{"compound": "Cu3ZnO4", "space_group": "P-43n", "method": "r²SCAN+U", "density [g/cm³]": 6.56, "energy above competing phases [meV/atom]": 57}
{"compound": "NbGe", "space_group": "Pnma", "method": "r²SCAN", "volume [Å³/atom]": 17.9}
{"compound": "FeNiPtCu", "space_group": "Pmmm", "method": "r²SCAN", "density [g/cm³]": 12.38, "energy above competing phases [meV/atom]": 51, "cohesive energy [eV/atom]": 4.89, "states at Fermi level [per eV per atom]": 0.58}
{"compound": "Al2Si2O7", "space_group": "P-1", "method": "r²SCAN", "bulk modulus [GPa]": 154}
{"compound": "ScTi2Ru3", "space_group": "P-3m1", "method": "r²SCAN", "net moment [μB/atom]": 0.00}
{"compound": "TlBa2NbO6", "space_group": "R-3", "method": "G₀W₀@r²SCAN, with spin-orbit coupling where it matters, at 300 K", "density-of-states mass of the electrons by G0W0 [mₑ]": 0.70}
{"compound": "CsPrMgCd2S5", "space_group": "P3m1", "system": "carriers: electrons", "method": "PBEsol, with HSE06's band energies", "electron mobility from full matrix elements, along the best axis [cm²/(V s)]": 120, "electron mobility in the basal plane, where the crystal is tetragonal, trigonal or hexagonal [cm²/(V s)]": 120, "electron mobility along c, where the crystal is tetragonal, trigonal or hexagonal [cm²/(V s)]": 74, "weighted electron mobility, the mobility times the density-of-states mass to the power 3/2 [cm²/(V s)]": 18, "momentum relaxation time of electrons [fs]": 19, "size of the Seebeck coefficient with 10¹⁸ electrons per cm³, by that model [μV/K]": 310}
{"compound": "LiVO3", "space_group": "Pbcn", "method": "r²SCAN", "electronic permittivity by r2SCAN": 3.61}